First-principles data

Calculations on MnP-type WP in Pnma (r2SCAN structure, axes b < a < c) with LAK + Boltzmann transport with a constant mean free path (remark: not checked against measurements) yield a relative resistivity change in a transverse magnetic field (orbital effect, averaged over three axes, B times mean free path of 100 T nm) of 0.96 %, a relative resistivity change in a transverse magnetic field (orbital effect, averaged over three axes, B times mean free path of 1000 T nm) of 29 %, a relative resistivity change from orbital motion in a longitudinal magnetic field, averaged over three axes at Bℓ = 100 T nm of 0.49 % and a relative resistivity change from orbital motion in a longitudinal magnetic field, averaged over three axes at Bℓ = 1000 T nm of 10 %.

With rev-vdW-DF2, we obtain for solid W(C4H7)(C5H5)(CO)2 (C4H7 has SMILES C=C([CH2-])C) (molecular crystal, space group P21/c, 4 formula units per primitive cell, hypothetical packing copied from the Cr analogue) (remark: this method missed its lab check on differences between like compounds; this functional's sublimation energies depend on the pseudopotentials) a ΔE<sub>sub</sub> (static, no vibrations) of 105.2 kJ mol⁻¹, a ΔH<sub>subl</sub> at 298 K (est., static energy less 2RT) of 100.2 kJ mol⁻¹, an E(unrelaxed isolated molecule) − E(crystal per molecule) of 108.6 kJ mol⁻¹ and an intramolecular energy change on going from the crystal conformation to the relaxed gas-phase conformation of -3.4 kJ mol⁻¹.